Computed values

* clean Cu(100) surface, surface Cu atom (bonded to 8 Cu, and to N of the adsorbate; 0.1 Å above the adsorbate-free surface's top heavy atom; one of 2 alike) beside the adsorbed product of the step NH3 → NH2* + H* (NH3 dissociates at a bond to H), coverage 0.99 per nm²: r2SCAN on r2SCAN+rVV10 geometries (remark: the product may have lower forms) Bader charge of Cu (ground state) 0.22 e, Bader charge of Cu (with the core hole, counting its charge) 0.70 e